Computed values

* polar Pca2₁ phase of Hf0.5Zr0.5O2 with 6.25 cat.% Ce, (001) film at 0% biaxial strain, one quasi-random Hf15Zr15Ce2O64 cell: r2SCAN+rVV10 mean BEC of Ce 5.50 e, mean BEC of Hf 5.28 e, mean BEC of Zr 5.36 e, mean BEC of O -2.67 e